Calculated properties

crystal & space group & case & functional & remark & mean electron mass [m_e] \\
\hline
LiBiV2O7 & C2 & +0.8% uniaxial strain along [001] & GGA-PBEsol & doubtful & 1.98 \\
A-type Y2O3 & P-3m1 & +1% biaxial strain in the (0001) plane, other dimensions held & revPBE & - & 0.81 \\
B6N5P & Cm & +1.2% biaxial strain in the (001) plane & GGA-PBE & - & 0.46 \\
HfTiZr₂O₈ & I4̄2m & -1.5% uniaxial strain along [001] & r²SCAN & - & 2.88 \\